DFT results

Task: estimate the DFT (PBEsol) result for Nb on the Sn site in SnWO₅ (Pmc2₁, orthorhombic) (1 out of 4).
Answer: substitution energy -4.7 eV

Q: What does DFT-LDA give for Nb substituting for Ti (site 3 of 3) in TiSiC2 (P3m1) (1 in 9) (remark: doubtful: it includes the strain energy of another functional's geometry)?
A: The substitution energy is 0.6 eV.

Task: estimate the r2SCAN meta-GGA result for Au on the Mg site (site 1 of 2) in olivine-type Mg₂SnS₄ (1 out of 8) (remark: doubtful: it includes the strain energy of another functional's geometry).
Answer: substitution energy 4.4 eV

Task: estimate the PET-OMat-S (machine-learned potential) result for Mo substituting for Ta (next to 3 C) in Ta4CN (P-3m1) (1 in 16).
Answer: substitution energy 0.7 eV